| compound | space group | case | functional | remark | result |
|---|---|---|---|---|---|
| Sr2Y2Au2SeS5 | Pm | - | SOGGA11 | - | calculated band gap 0.72 eV |
| Y$_8$Ge$_5$Te | I$\bar{4}$ | - | SCAN | - | density of states within about 0.4 eV of the Fermi level 0.660 states/eV per atom |
| PbSe2 | I4/mcm | P substituting for Se, 1 in 16 | r2SCAN | doubtful | substitution energy 1.03 eV |
| Hf4CN3 | P-3m1 | (11-20) surface, 7.9 Å film | MACE-MPA-0 (machine-learned potential) | - | surface energy 2.30 J/m² |